Calculated properties

Q: What does r2SCAN on HSE06 geometries give for N on O's site next to Ta on Hf's site in monoclinic HfO2 in P21/c (charge -1, spin 1/2, on the O site with 4 Hf at a mean 2.20 Å, about C1 symmetry, nucleus: O with 2 Hf at 2.03 to 2.12 Å and 1 Ta at 2.09 Å, 2.09 Å from the atom with the most spin)?
A: The spin density integrated over the atom's Voronoi cell is 0.027 electrons.

Task: estimate the DD-PBE0 on HSE06 geometries result for Al on Si's site next to Mg on Si's site in 4H-SiC in P63mc (4H polytype, charge 0, spin 3/2, on the hexagonal site of Si and the quasi-cubic site of Si, about Cs symmetry, nucleus: Si with 4 C at 1.85 to 1.89 Å, 3.84 Å from the atom with the most spin, mean of 4 alike).
Answer: spin density integrated over the atom's Voronoi cell 0.007 electrons